DD-PBE0 on HSE06 geometries run on hafnon (HfSiO₄), Hf-site vanadium, charge -2, spin 3/2, about C2v symmetry, nucleus: Hf with 8 O at 2.06 to 2.31 Å, 3.44 Å from the atom with the most spin, mean of 2 alike finished: Voronoi spin population of the atom = 0.003 electrons
HSE06 ΔSCF on r2SCAN+rVV10 geometries run on HfO₂(001) (monoclinic, hydroxylated, bridging OH at 7.6 nm⁻²), surface Hf atom (bonded to 6 O, and to Br of the adsorbate; 1.1 Å below the adsorbate-free surface's top heavy atom) beside reacted HBr (split into Br (on Hf) and H (on O)), coverage 0.95 per nm² (remark: its lab check passed, but had no case like this; other products may be lower; less sure for a transition metal in a compound) finished: binding energy offset of the hafnium 4f7/2 photoemission peak from the substrate's own peak = 0.34 eV
hybrid DFT (HSE06) run on corundum (Al₂O₃), F_O-Ca_Al complex, charge +1, spin 1/2, about C1 symmetry finished: total spin population on the Al atoms = -0.01 electrons, total spin population on the Ca atoms = 0.01 electrons, total spin population on the F atoms = 0.00 electrons, total spin population on the O atoms = 1.00 electrons
RPBE//r2SCAN+rVV10 run on α-cristobalite SiO2(101) with 4.9 single silanols per nm², etch step (*CH2)SiF3 + HF(g) + NH3(g) → *CH3 + NH3(g) + SiF4(g) (HF breaking the last Si-C back bond, with NH3 as the proton's relay), 1.63 nm² cell (remark: not checked against measurements) finished: reaction energy from separated reactants to separated products = -1.28 eV, reaction energy E_rxn (separated reactants to separated products, best of the sites sampled) = -1.28 eV, E(adsorbed products) − E(separated reactants) = -1.10 eV, desorption energy E_des of both gas-phase products = -0.17 eV
PBEsol at r2SCAN's lattice run on zinc blende InP, Se_P-P_In complex, charge +1, C3v symmetry, local vibrational mode: the highest of 5, 2-fold degenerate finished: harmonic wavenumber for a supercell of 64 lattice sites with single-k-point sampling = 375 cm^-1
DFT (r2SCAN) run on a-InGaZnO (In:Ga:Zn = 2:1:2), O atom (bonded to 1 In, 1 Ga and 2 Zn at 1.85 to 2.23 Å), defect-free, quenched sample 6 (remark: such values missed their lab check; a learned potential made the glass) finished: NQCC C_Q for ¹⁷O = -2.81 MHz, quadrupolar asymmetry parameter ηQ = 0.15
r2SCAN+rVV10 run on Si(100)-2×1 fully terminated by H–Si–Si–H dimers, reaction Si-H* + SiH2(NEt2)2 → Si-NEt2* + SiH3(NEt2) (ligand's swap with surface hydrogen), 1.18 nm² cell (remark: its k-points omit Γ, so the gap may be too wide) finished: position of the slab's highest filled level on the vacuum scale prior to the reaction step = -5.26 eV, E_LUMO of the slab vs. vacuum (before the step) = -3.56 eV, highest occupied level of the slab relative to the vacuum level after the reaction and removal of any gaseous product = -4.83 eV, energy of the slab's lowest unoccupied state relative to the vacuum level after reaction and removal of any gas-phase product = -3.22 eV
LC-ωPBE-D3(BJ)/SMD//B3LYP-D4 with no outer waters run on aqueous conversion of [CrF3(H2O)2]⁻ (square pyramidal, quintet) to [CrF3(H2O)]⁻ (square planar, quintet), balanced by liquid water (remark: not checked against measurements) finished: ΔG° at 25 °C = -8.8 kJ mol⁻¹
harmonic transition-state theory on RPBE//rev-vdW-DF2 run on reaction CH₃F* → CH₃* + F* on Si-terminated ZrSi₂(021) (axes c < a < b) (remark: a structure isn't fully relaxed) finished: log10 of the reverse reaction rate per site in s⁻¹ at unit coverages and 300 °C = -13.6, common logarithm of the reaction probability per molecule striking the surface from the gas at 300 °C = -9.4
rev-vdW-DF2 run on Ru(0001), with a quarter layer of O in hcp hollows (2×2), band of the bend of CH bonded to two C and Pt (the 4th highest in wavenumber of 5 such; 3 modes per cell) at the reacting site after the step Pt(MeCp)Me3 → C9H15Pt* + H* (Pt(MeCp)Me3 dissociates at a C-H bond of the ring's methyl), 1.0 nm² cell (remark: not checked against measurements; the product may have lower forms) finished: IR band intensity per simulation cell (electric field along the surface normal) = 4.9 km/mol
binary-encounter-Bethe (BEB) theory on Hartree-Fock orbitals with an ωB97M-V threshold run on gaseous GaMe2(PH3), name: dimethyl(phosphine)gallium (remark: this method missed its lab check) finished: σ_max (total electron-impact ionization) = 14.5 Å²
binary-encounter-Bethe (BEB) theory on G0W0 levels//ωB97X-D3(BJ) run on gaseous Sn(OMe)3, name: trimethoxotin (remark: not checked against measurements) finished: peak position of the electron-impact ionization cross section = 78 eV